Simulation summary

[HISS + one-dimensional multiphonon theory with HSE06 coupling] beta-Si₃N₄ in P6₃/m, germanium–hafnium complex (Ge_Si–Hf_Si), total magnetic moment 1 μB for q = -1 and 0 μB for q = -2, metastable configuration at q = -2 (remark: one charge is never the lowest (negative U); such values missed their lab check badly, and real capture can be far faster): electron capture cross-section σn at 300 K via direct multiphonon emission, defect charge q = -1 before capture = 1.9e-17 cm²
[r2SCAN meta-GGA] interstitial Ge in amorphous La₂O₃, charge state q = +2, arithmetic mean over cells (remark: a learned potential made the glass): Bader atomic charge of Ge at the migration starting point = 1.19 e, net spin moment at the start of migration = 0.0 Bohr magnetons, closest-atom distance from Ge at the starting site for migration = 1.86 Å, distortion energy of the amorphous matrix in the initial state of migration = 1.68 eV
[TASK on r2SCAN+rVV10 geometries] 2H-WSe2 (P63/mmc) with Sb on 2.08% of the Se sites (6.7×10²⁰ cm⁻³), bulk layered crystal, periodic array of neutral dopants, at the undoped r2SCAN+rVV10 lattice, no spin-orbit coupling (remark: not checked against measurements): doped-to-undoped band velocity ratio at the Fermi surface, corrected for supercell band folding = 0.90, spectral weight retained by the unfolded band at EF = 75 %, fraction of the band's weight on antimony at the Fermi surface = 6.5 %, site-projected band weight at the Fermi surface (replaced atom, before doping) = 0.5 %
[HSE06 hybrid DFT] interstitial Cu atom in the vicinity of the a-Al₂O₃/a-InGaZn₄O₇ interface, depth of 1.8 Å in amorphous Al₂O₃ from interface 1, 4 O neighbor(s) in charge state +3, 4 O neighbor(s) in charge state +1 (remark: one site in one model): net spin magnetic moment in charge state +2 = 1 Bohr magnetons, closest-neighbor bond length of the Cu atom, to O, charge state +2 = 1.854 Å, net atomic charge on the Cu atom from IAO population analysis, charge state +2 = 1.26 e, maximum Hirshfeld spin moment on a single atom (Cu), charge state +2 = 0.67 Bohr magnetons
[r2SCAN + transition-state theory with a kT/h prefactor] interfacial C dangling bond (Si₃ back-bonds) at nitrided SiO₂ on polar 4H-SiC, 0.9 Å into the 4H-SiC from interface 2, the C face, (000-1), of 4H-SiC against nitrided SiO2, total charge 0, reaction: C-H + H′2 → C-H′ + HH′ (remark: one path at one site in one model; the same calculation in HSE06 missed its lab check): log10 of the forward rate constant (s⁻¹) from the ZPE-corrected barrier at 125 °C = -16.6, log10 of the forward rate constant (s⁻¹) from the ZPE-corrected barrier at 400 °C = -4.3, log10 kr (s⁻¹, ZPE-corrected, T = 125 °C) = -16.6, log10 kr (s⁻¹, ZPE-corrected, T = 400 °C) = -4.3
[r2SCAN meta-GGA] zinc-blende GaP, cadmium–sulfur complex (Cd_Ga–S_P), charge 0, atom: S with 3 Ga at 2.39 Å and 1 Cd at 2.61 Å, part of the defect: ground-state q_Bader(S) = -0.88 e
[ωB97M-V/SMD//B3LYP-D4 with 12 explicit outer waters and a learned potential's vibrations] the aqueous conversion of [Zr(C3H7NO2)(OH)4(H2O)] (octahedral, singlet, ligand bound by 1 carboxyl O, protonated at amine N) to [Zr(C3H6NO2)(OH)3(H2O)] (octahedral, singlet, ligand bound by 1 amine N and 1 carboxyl O), balanced by liquid water; ligand, in any protonation state: β-alaninate (remark: not checked against measurements; unsure by about 10 kJ/mol): standard Gibbs free energy change at 25 °C = 23.0 kJ mol⁻¹
[r2SCAN ΔSCF on r2SCAN+rVV10 geometries] α-cristobalite SiO₂(101) with 4.9 Q³ silanols/nm², N atom (in a molecule with no bond to the surface; bonded to 2 H and N; accepting an H bond from O) of intact adsorbed tBuNHNH2, at a coverage of 0.61/nm² (remark: not checked against measurements): core-level N 1s binding-energy shift (relative to N bonded to 2 H and N in gaseous tBuNHNH2) = 0.75 eV, initial-state part of the N 1s shift (relative to N bonded to 2 H and N in gaseous tBuNHNH2) = 1.71 eV, final-state (screening) part of the N 1s shift (relative to N bonded to 2 H and N in gaseous tBuNHNH2) = -0.96 eV
[r2SCAN+rVV10 with HSE06 band edges] monoclinic As₂Se₃, scandium-on-arsenic substitution, 4e Wyckoff site, 3 Se neighbours, mean distance 2.42 Å (remark: less sure for a partly filled d or f shell): E(0/-) - E_VBM = 1.71 eV, E_CBM - E(0/-) = 0.28 eV
[DFT-LDA] Ba₄Hf₃O₁₀ (Ruddlesden-Popper), (001) layer, 0% equibiaxial strain, I4/mmm monodomain, Ruddlesden-Popper aristotype axes a ≤ b, constant-strain conditions at 0 K (remark: not checked against measurements; its symmetry isn't settled): effective dielectric constant perpendicular to the film plane over a ±1 MV/cm field range = 25.7, P_ind normal to the film (E = 1 MV/cm) = 2.18 μC/cm², dielectric energy storage density under a field of 1 MV/cm perpendicular to the film = 1.09 J/cm³
[BEEF-vdW on rev-vdW-DF2 geometries] clean RuAl(110) surface, ordered monolayer of the thiol C12H23F3S (R-SH → RS* + ½ H2, R = 12,12,12-trifluorododecyl) (remark: not checked against measurements; r2SCAN+rVV10's magnetism here may be an artefact; a small difference, which magnifies errors): reaction energy ΔEr per molecule inserted into the monolayer (from 3.19 to 3.99 molecules/nm², negative if downhill) = -3.3 eV
[rev-vdW-DF2] clean (111) surface of iridium, band of the symmetric Ir-C stretch of CH bonded to two C and Ir (one mode per cell) at the reacting site after the step RuCp2 → Ru(C5H5)* + C5H5*, in-plane cell area of 1.0 nm² (remark: the product may have lower forms): mean internuclear distance r of the bonds taking part in the stretch = 2.201 Å